DFT results

ordered In0.25Al0.75Sb0.5As0.5 [Amm2]
functional: r2SCAN+D3(BJ)
remark: without LO-TO splitting
highest optical phonon frequency at Γ: 351 cm-1

Ni3Ru7 [Amm2]
functional: PET-OMat-S (machine-learned potential)
remark: without LO-TO splitting
highest optical phonon frequency at Γ: 257 cm-1